Simulation summary

Formula & Symmetry & System & Method & Remark & Result \\
\hline
ordered Zr$_{0.5}$Ti$_{0.5}$Si$_{0.5}$Ge$_{0.5}$ & Pmmm, #47 & [001] axis strained uniaxially by +1% & r2SCAN meta-GGA & - & longest center-to-vertex distance in the Ti coordination polyhedron 3.059 Å \\
ordered Mg$_{0.2}$Hg$_{0.8}$Se & I$\bar{4}$m2, #119 & - & GGA-PBEsol & - & lowest q = 0 optical phonon frequency ν$_{opt}$ (minus sign if imaginary) 19.14 cm-1 \\
ZnV2O6 & C2 & +2.25% biaxial strain in the (001) plane, other dimensions held & GGA-PBEsol & doubtful & directionally averaged hole effective mass (harmonic mean) 2.446 m_0 \\
ordered Ba$_{0.5}$Sr$_{0.5}$TiO$_3$ & P4mm, #99 & +2% equibiaxial strain in (110) & PET-OMAD-S (machine-learned potential) & - & volume 12.6 Å^3/atom \\
SrCa$_3$CrO$_6$ & C2/c, #15 & - & PBE+U & - & unit-cell edge length a 10.41 Å; unit-cell parameter b 8.962 Å; lattice parameter c 6.382 Å; angle β between the conventional lattice vectors a and c 91.70 ° \\
Li$_2$Sn$_2$C$_3$ & R3m, #160 & biaxially strained by +1.6% in the (0001) plane, cell otherwise fixed & GGA-PBEsol & - & average nearest-neighbour interatomic distance 2.174 Å; smallest first-neighbour distance of lithium 2.166 Å; longest center-to-vertex distance in the Li coordination polyhedron 2.480 Å \\
Al4PAs3 & Pc & - & GGA-PBEsol & doubtful & CBM effective mass 0.31 m_0 \\
Mg$_2$LuB$_6$ & Cmmm, #65 & - & revTPSS & - & density of electronic states g(E) within roughly 0.2 eV on either side of the Fermi level 0.184 states/eV per atom \\
Y$_2$SiWO$_8$ & I$\bar{4}$, #82 & [001] axis strained uniaxially by +1% & GGA-PBEsol & - & CBM effective mass 2.04 m_0 \\
LaTiSi$_2$ & Pmn2$_1$, #31 & biaxially strained by +1% in the (001) plane, cell otherwise fixed & GGA-PBEsol & - & density of electronic states g(E) within roughly 0.2 eV on either side of the Fermi level 0.670 states/eV per atom; ΔE vs. the undeformed cell 3.092 meV atom⁻¹; mean biaxial stress (tension positive) 2.434 GPa \\
Sn2NbTiO6 & I4mm & +3% biaxial strain in the (001) plane & GGA-PBEsol & - & strain along the (001) plane normal -4.824 % \\
CoAl$_3$ & P4/mmm, #123 & - & RPBE & without LO-TO splitting & highest phonon wavenumber at q = 0 (without LO–TO splitting) 304 cm-1 \\
ordered Sc$_{0.8}$Al$_{0.2}$N & R$\bar{3}$m, #166 & - & GGA-PBEsol & - & volume 10.6 Å^3/atom \\
H$_2$CdGeO$_4$ & Pm, #6 & - & GGA-PBEsol & - & directionally averaged hole effective mass (harmonic mean) 1.500 m_0; G$_{Hill}$ 61.23 GPa; Young's modulus (Voigt–Reuss–Hill average) 160.0 GPa; Poisson's ratio (Voigt–Reuss–Hill average) 0.307; longitudinal sound velocity v$_l$ (polycrystalline) 6.132 km s⁻¹ \\
VCr$_2$AlO$_6$ & R3, #146 & -1% equibiaxial strain in (0001) & HSEsol & not the ground state & calculated band-gap energy 3.10 eV \\
GeSn$_4$C & Imm2, #44 & - & PET-MAD-S 1.6 (machine-learned potential) & - & formation energy 0.51 eV per atom \\
LuInGa$_2$O$_6$ & P$\bar{3}$m1, #164 & - & GGA-PBEsol & - & volume 11.6 Å^3/atom \\
Al4Ag2NbMo & Pmm2, orthorhombic & -2.4% (100) biaxial strain & DFT-LDA & - & density of electronic states g(E) within roughly 0.2 eV on either side of the Fermi level 0.619 states/eV per atom \\
TiNbO4 & I-4m2 & - & AM05 & - & density of electronic states g(E) within roughly 0.2 eV on either side of the Fermi level 0.598 states/eV per atom; spin polarization P close to the Fermi level 51.82 %; maximum local spin moment 0.373 μ_B \\
GaAlAs2 & P3m1 & on the lattice of GaAlP2 & GGA-PBE & - & average nearest-neighbour interatomic distance 2.383 Å; average nearest-neighbor distance at the 4-coordinate As site 2.384 Å \\
ordered CdTe$_{0.25}$S$_{0.25}$Se$_{0.5}$ & P3m1, #156 & -1.5% equibiaxial strain in (0001) & GGA-PBEsol & - & calculated band-gap energy 0.00 eV \\
ordered AlSb$_{0.5}$As$_{0.5}$ & R3m, #160 & - & GGA-PBEsol & - & directionally averaged hole effective mass (harmonic mean) 0.194 m_0 \\
alpha-Mg$_3$Bi$_2$ & - & - & r2SCAN meta-GGA & - & calculated direct gap E$_g$,dir 0.271 eV \\
Sc$_5$InN$_6$ & C2/m, #12 & -0.8% equibiaxial strain in (001) & MACE-MPA-0+D3(BJ) (machine-learned potential) & - & volume 11.3 Å^3/atom \\